the reaction Mo((CH3)3CN)2(N(CH3)2)2* → Mo((CH3)3CN)(N(CH3)2)2* + (CH3)3CN* on Mo(321) precovered with 7.8 O per nm², 1.67 nm² cell
functional: rev-vdW-DF2
breaking Mo-N bond distance at the TS: 3.43 angstrom
transition-state imaginary-mode wavenumber with immobile slab atoms, sign dropped: 129 cm^-1
q_Bader(ads) at the TS: -1.12 e
zero-point energy correction to the forward activation energy: -0.04 eV